1. amorphous gallium-antimony-tellurium (11 at.% Ga, 25 at.% Sb and 64 at.% Te): r2SCAN meta-GGA (remark: a learned potential made the glass) static dielectric constant 32.1
2. amorphous Zr31Al4.6O55.4N9: r2SCAN meta-GGA (remark: a learned potential made the glass) static dielectric constant 26.0
3. amorphous Al20.8Ti13.5Ta2.2O63.6: r2SCAN meta-GGA (remark: a learned potential made the glass) static dielectric constant 15.5
4. amorphous (La0.76Al0.24)2O3: r2SCAN meta-GGA (remark: a learned potential made the glass) static dielectric constant 23.4
5. amorphous In25.9Zn12.6Ge3.3O58.2: r2SCAN meta-GGA (remark: a learned potential made the glass) static dielectric constant 14.7
6. amorphous Si17.8B11P5.5O65.8: r2SCAN meta-GGA (remark: a learned potential made the glass) static dielectric constant 3.85
7. amorphous Ta18.5Y8Hf3.2Al2.2O68.1: r2SCAN meta-GGA (remark: a learned potential made the glass) static dielectric constant 17.2
8. amorphous Hf55Y36Al9 oxide: r2SCAN meta-GGA (remark: a learned potential made the glass) static dielectric constant 19.4
9. amorphous germanium-arsenic-selenium (38 at.% Ge, 7 at.% As and 55 at.% Se): r2SCAN meta-GGA (remark: a learned potential made the glass) static dielectric constant 14.1
10. amorphous Al59Ta34La7 oxide: r2SCAN meta-GGA (remark: a learned potential made the glass) static dielectric constant 11.4
11. amorphous Ti20.1Nb11.3O68.6: r2SCAN meta-GGA (remark: a learned potential made the glass) static dielectric constant 30.4
12. amorphous Zr25.1Si5.4Sc3.4O66.1: r2SCAN meta-GGA (remark: a learned potential made the glass) static dielectric constant 20.5